Calculated properties

Calculations on rhombohedral La3Ni8In (#160) with DFT-r2SCAN yield a Bader partial charge averaged over La sites of 1.17 e, a Bader partial charge averaged over Ni sites of -0.47 e and a Bader partial charge averaged over In sites of 0.22 e.

Calculations on Ti4NiRu3 (Pmmm) with DFT-r2SCAN yield a Bader partial charge averaged over Ti sites of 1.41 e, a Bader partial charge averaged over Ni sites of -1.07 e and a Bader partial charge averaged over Ru sites of -1.53 e.